CuPd3O4 [Cmmm]; r²SCAN+U, with independent particles; film k at 365 nm 1.69; index of refraction of the film at 365 nm 2.30
Li2Ti4O9 [P21/m]; r²SCAN with the gap of HSE06, with independent particles; film k at 365 nm 0.00; index of refraction of the film at 365 nm 2.24
MgHf3N [Pm-3m]; r²SCAN, with independent particles; film k at 365 nm 2.74; index of refraction of the film at 365 nm 2.37
MgTaVRhIr2Sb3 [Cm]; r²SCAN with the gap of HSE06, with independent particles; film k at 365 nm 2.59; index of refraction of the film at 365 nm 3.93
Ge3Ir2Te3 [R-3]; r²SCAN with the gap of HSE06, with independent particles; film k at 365 nm 2.62; index of refraction of the film at 365 nm 4.62
AgGaSi2As4 [I-4]; r²SCAN with the gap of HSE06, with independent particles; film k at 365 nm 1.88; index of refraction of the film at 365 nm 3.71
MgNiPd2O6 [Cmmm]; r²SCAN+U with the gap of HSE06, with independent particles; film k at 365 nm 1.65; index of refraction of the film at 365 nm 3.45
CaMg2Sb2 [P-3m1]; r²SCAN with the gap of HSE06, with independent particles; film k at 365 nm 2.40; index of refraction of the film at 365 nm 4.33
alpha-tungsten carbide; r²SCAN, with independent particles; film k at 365 nm 2.58; index of refraction of the film at 365 nm 4.28
Hg3TeSe2 [Cc]; r²SCAN+rVV10, with independent particles; film k at 365 nm 1.27; index of refraction of the film at 365 nm 2.42
Ru2ZrSb [I4/mmm]; r²SCAN, with independent particles; film k at 365 nm 3.15; index of refraction of the film at 365 nm 3.59
VB4 [Pnnm]; r²SCAN, with independent particles; film k at 365 nm 2.42; index of refraction of the film at 365 nm 2.42
Ca3Ta4O12F2 [R-3m]; r²SCAN with the gap of HSE06, with independent particles; film k at 365 nm 0.00; index of refraction of the film at 365 nm 2.09
CuTaSe2 [P63mc]; r²SCAN, with independent particles; film k at 365 nm 1.52; index of refraction of the film at 365 nm 3.47
ScCuSn [F-43m]; r²SCAN, with independent particles; film k at 365 nm 2.44; index of refraction of the film at 365 nm 2.88
ordered In0.5Ga0.5Sb [I-42d]; r²SCAN+rVV10 with the gap of HSE06, with independent particles; film k at 365 nm 1.88; index of refraction of the film at 365 nm 3.94